Computed values

compound & case & theory & result \\
\hline
IM3 in the aqueous-phase reaction of HF₂⁻ with the Ta-O bond of TaO(OH)₂-OTaO(OH)₂ (Ta₂O₅ cluster model) & 3 further explicit waters, etchant at 1 mol/L, a path on which the metal first binds the new group; at this point: with the bond whole and a new group other than water on the metal & ωB97M-V/SMD//B3LYP-D4 & Ta(central)–O(leaving) Wiberg index 1.01 \\
TS1 structure on the aqueous-phase pathway for Ta–O scission of TaO(OH)₂-OTaO(OH)₂ (a molecular model of Ta₂O₅) by the HF₂⁻ anion & 3 further explicit waters, etchant at 1 mol/L, a path on which the metal first binds the new group; at this point: Ta-F forms and H transfer & ωB97M-V/SMD//B3LYP-D4 & Ta(central)–O(leaving) Wiberg index 0.50; intrinsic atomic orbital partial charge on the central tantalum atom 1.95 e; net atomic charge of the leaving O from IAO population analysis -0.80 e \\